DFT results

- orthorhombic Ga₃LaBaO₇ (Cmm2, No. 35): DD-r²SCANH with spin-orbit coupling calculated band gap 6.51 eV
- ZrMoN (P4/nmm): r²SCAN, Reuss's bound at 300 K Reuss bulk modulus at 300 K by r2SCAN 249.3 GPa
- orthorhombic Mn₂YB₆ (Immm, No. 71): r²SCAN bulk modulus 207 GPa
- hexagonal Ga₂Ta (P6₃/mmc, No. 194): r²SCAN density 11.56 g/cm³, energy above competing phases 237 meV/atom, cohesive energy 4.56 eV/atom, states at Fermi level 0.56 per eV per atom
- tetragonal CdAg₂O₄ (I4₁/amd, No. 141): HSE least vertical distance from the electrons' band to the next, near its edge, in HSE06, up to 5 eV 0.00 eV
- orthorhombic Fe₅B₂ (Cmmm, No. 65), P interstitial: r²SCAN binding energy of one added P atom -2.83 eV, volume that one added P atom takes up 17.9 Å³, change of the cell's net moment with one P atom added -0.21 μB
- MgZnSe2 (P-4m2): HSE calculated least direct gap 2.94 eV
- rhombohedral ZnTbPO (R3̄m, No. 166): HSE06+D3 (remark: 4f levels left out) calculated least direct gap 2.14 eV, calculated band gap with spin-orbit coupling 2.02 eV
- triclinic Zr₇N₈ (P1̄, No. 2), F interstitial: r²SCAN binding energy of one added F atom 1.78 eV, volume that one added F atom takes up 7.9 Å³, change of the cell's net moment with one F atom added 0.00 μB
- monoclinic Ag₅GeO₄ (P2₁/c, No. 14): HSE calculated least direct gap 1.88 eV, calculated band gap with spin-orbit coupling 1.65 eV, density 7.53 g/cm³, energy above competing phases 18 meV/atom
- orthorhombic Pd₄Ca₃As₄(121) (Immm, No. 71): RPBE (remark: on (121), next to As and Ca) barrier to splitting adsorbed O2 in RPBE 0.104 eV, energy of O2's fragments side by side in RPBE -4.09 eV
- tetragonal ordered Mg₀.₂₅Hg₀.₅Cd₀.₂₅Te (I4̄2m, No. 121): r²SCAN+rVV10 formation energy -0.46 eV/atom
- trigonal Al₃Ir₂(011̄1) (P3̄m1, No. 164): RPBE adsorption energy of C by RPBE 2.745 eV, adsorption energy of CH3 by RPBE 0.72 eV, adsorption energy of C less that of CH3 by RPBE 2.02 eV
- rhombohedral W₃TiRb₂O₁₂ (R3̄m, No. 166): r²SCAN formation energy -2.54 eV/atom
- NaLaSn (P63/mmc): r²SCAN shear modulus 22 GPa, Young's modulus 56 GPa
- triclinic CuC₂H₄SI (P1̄, No. 2): r²SCAN+rVV10 density 3.35 g/cm³, energy above competing phases 54 meV/atom, cohesive energy 3.87 eV/atom
- orthorhombic scandium monogermanide(001) (Pnma, No. 62): r²SCAN surface energy 1.19 J/m2
- monoclinic In₂ZnGeN₄ (Pc, No. 7): r²SCAN+rVV10 formation energy -0.26 eV/atom
- orthorhombic VCdCuO₄ (Cmcm, No. 63), wavelength: 450: HSE06 with independent particles, at long wavelengths long-wave refractive index by independent particles on HSE06's bands 2.21, long-wave birefringence by independent particles on HSE06's bands 0.277
- tetragonal trisodium vanadate (I4̄2m, No. 121): r²SCAN formation energy -2.34 eV/atom [measured: Na3VO4 (phase not stated): formation enthalpy = -420 kcal/mol, or -2.28 eV/atom (298 K)]
- trigonal ordered Mg₀.₈Hg₀.₂Se(112̄0) (P3m1, No. 156): the study of adsorption in HSE06+D4 (starting from r²SCAN+rVV10's structures) adsorption energy of CO by HSE06+D4 -0.55 eV
- tetragonal NiLi₂OF₂ (P4/nmm, No. 129): HSE calculated least direct gap 4.78 eV
- tetragonal Sn₄PbTe₅ (I4/mmm, No. 139): G0W0@r²SCAN calculated band gap by G0W0 0.43 eV
- karrooite (magnesium dititanate) (Cmcm, No. 63): DD-RSH-CAM calculated excess of the least direct gap over the band gap by DD-RSH-CAM 0.06 eV